First-principles data

compound	symmetry	system	theory	remark	result
Pd₇GaAs₂	I4/mmm	neutral interstitial Pd, 30-atom simulation cell	MS1	-	electronic density of states near the Fermi level (within about 0.4 eV) 0.370 states/eV per atom
YPd6Zn5	Cmmm	(010) surface, 12.3 Å film	SOGGA	-	calculated bandgap energy 0.00 eV
RuIr₂NiAl₄	P4mm	-	HSE	-	electronic density of states near the Fermi level (within about 0.2 eV) 0.155 states/eV per atom
WMo₃	Fm3̄m	Fe at the Mo position (next to 4 Mo and 4 W), 4.17% Fe-doped	LDA	doubtful: the moment doesn't fit the electron count, so bands are partly filled on this k-mesh	total magnetic moment per cell 2.818 μB; largest local magnetic moment (spin contribution) 2.121 μB
Ca₂Au₆Sb	P3̄m1	(101̄0) slab, film thickness 22.0 Å	HISS	-	E_vac − EF 3.79 eV
Hg₂Zn₅S₆Te	R3m	Br at the S position (site 2 of 6), on 1 of 18 sublattice sites	r2SCAN+D3(BJ)-ATM	doubtful	total magnetic moment per cell 0.381 μB; largest local magnetic moment (spin contribution) 0.023 μB
HfIrCuAl	F4̄3m	(110) slab, film thickness 11.0 Å	HSE	doubtful: it includes the strain energy of another functional's geometry	E_surf 1.77 J m-2
In₄Al₂P₃As₃	R3	neutral missing As atom (site 1 of 3), 24-atom supercell, referenced to the pure elements	r²SCAN	doubtful	formation energy 2.30 eV